DFT results

[r2SCAN+D3(BJ)-ATM] NbW (P4/mmm), 3/3 superlattice: mean density of states in a window of roughly ±0.4 eV centred on EF = 0.623 states/eV per atom
[LDA] Bi2Te3, sheet: electron affinity = 4.6 eV
[PBE0@PBE] SnBiSbS₄, ultrathin sheet, two monolayers stacked with a 180° twist, sulfur above deeper-lying sulfur (remark: doubtful): electron affinity = 4.8 eV
[PBE+D3(BJ)] gallium monoselenide, ultrathin sheet, parallel-stacked bilayer with Se in the hollow position: interlayer binding energy of the bilayer = 0.293 J/m²
[r2SCAN+rVV10] FePtPdNi (Pmmm): magnetization M = 1.3 Bohr magnetons per atom
[PBEsol+D3(BJ)] InSe, sheet, two layers, turned 180°, Se over Se: electron affinity = 4.4 eV
[revPBE] ordered Mo₀.₅W₀.₅Ru₂Co (P6̄m2), 1/1 superlattice: magnetization M = 0.4 Bohr magnetons per atom
[r²SCAN] WSSe, ultrathin sheet, parallel-stacked bilayer with Se in the hollow position (remark: doubtful): electron affinity = 4.6 eV
[r²SCAN] SnSb₂Te₄, ultrathin sheet, two stacked monolayers, same orientation, tellurium above deeper-lying tellurium: electron affinity = 4.2 eV
[PBEsol] ordered Mg₀.₅Zn₀.₅Se (Pmc2₁), 3/3 superlattice: average nearest-neighbor distance around Mg (CN = 4) = 2.561 Å
[SevenNet-l3i5+D3(BJ) (machine-learned potential)] Bi₂Se₂Te, ultrathin sheet, two monolayers in the same orientation, selenium above selenium: interlayer binding energy of the bilayer = 0.216 J/m²
[HSEsol] GaTe, sheet, two layers, parallel, Te over Te: computed band gap Eg = 1.7 eV